Formula & Space group & System & Functional & Remark & Result \\
\hline
aminated monoclinic HfO2(001), with 3.8 bridging NH2 and 3.8 bridging OH per nm² & - & surface O atom (bonded to 2 Hf, and to Si of the adsorbate; accepting an H bond from O; 0.3 Å below the adsorbate-free surface's top heavy atom) beside intact adsorbed SiF4, coverage 0.95 per nm² & r2SCAN on r2SCAN+rVV10 geometries & the surface is metastable, as it has a lower form & atoms-in-molecules (AIM) charge on O in the ground state -1.45 e; Bader charge on core-ionised O, counting the hole's positive charge -0.87 e \\
TiSi2 & Fddd & free-standing 0.87 nm thick (111) film, with a the shortest axis and c the longest, 14 atomic layers, both faces Si-terminated and cut 0.28 Å above the next Si layer, with 4.4 F atoms/nm² adsorbed in an ordered layer on the top face, 300 K, current along [10-1] & r2SCAN & not checked against measurements; for the clean film: partly reconstructed from the ideal cut & ballistic conductance normalised by that of the bare film for the same transport direction 0.865 \\
otherwise hydrogen-covered AlN(0001) surface & - & reaction GeH4(g) + NH2* → NH(GeH3)* + H2(g) (exchange with a surface group; the two bonds swap partners) at a surface Al atom, H on three top atoms in four, a neighbouring Al bears H, 1.00 nm² cell & rev-vdW-DF2//r2SCAN+rVV10 & not checked against measurements; the surface rearranged as it relaxed & energy of adsorption before reaction, with negative values for bound states -0.77 eV; reaction energy from separated reactants to separated products 0.29 eV; E$_{rxn}$ with the gaseous product still adsorbed, relative to the separated reactants -0.02 eV; energy required to desorb the gaseous product 0.31 eV \\
cubic MgSe$_{8}$Zn$_{7}$ & F$\bar{4}$3m & W dopant on a Zn site (WZn), an ordered alloy, on the 4b site with 4 Se neighbours at a mean 2.47 Å & r2SCAN with HSE06 band edges & such peaks were too low in GaN & peak photon energy emitted if hole capture by the +1 charge state is radiative 1.00 eV \\
glassy La$_{2}$Si$_{2}$O$_{7}$ & - & reaction La-O + H2 → La-H + H-O of one molecule with one La-O bond, at one 2.53 Å bond picked as typical, with the attacked La bonded to 8 O, and the leaving O to 4 La at angles of 93°, 103° and 111° to the bond & PBE0-D3(BJ) on r2SCAN+rVV10 geometries & not checked against measurements; a learned potential made the glass; other bonds change too; the search is unsure in glasses with a metal; counted from a lower form of the glass & relative energy ΔE of the reactant complex (free gas + empty glass = 0) 0.43 eV \\
Al$_{2}$O$_{3}$ (amorphous, bare surface) & - & surface Al atom (bonded to 4 O; 2.2 Å below the adsorbate-free surface's top heavy atom) beside intact adsorbed pyridine, coverage 0.90 per nm² & HSE06 ΔSCF on r2SCAN+rVV10 geometries & one small patch, and a learned potential made the glass; a bond of the surface opens & ΔE$_{B}$(Al 2p3/2) relative to the substrate line 0.38 eV \\
wurtzite ZnO(0001) with a bridging hydroxyl coverage of 5.6 OH/nm² & - & reaction OH* + tBuOH → OtBu* + H2O (surface group's replacement), 1.08 nm² cell & rev-vdW-DF2//r2SCAN+rVV10 & not checked against measurements; no saddle was found; the barrier from the intact adsorbed state is unknown; the polar slab has an unscreened field; the product isn't quite the equation's & overall energy barrier including desorption (largest rise from any state to a later one) 1.22 eV \\
ZnF$_{2}$(110) & - & ligand transfer F* + GeCl4 → Cl* + GeFCl3, which hands Cl to a top Zn atom (originally bonded to 5 F), 1.65 nm² cell & rev-vdW-DF2//r2SCAN+rVV10 & r2SCAN+rVV10 missed its lab check on barriers & activation energy E$_{a}$, referenced to the adsorbed state 0.53 eV; energy of the transition state relative to the isolated reactants -0.11 eV; backward barrier from the adsorbed product state 0.21 eV \\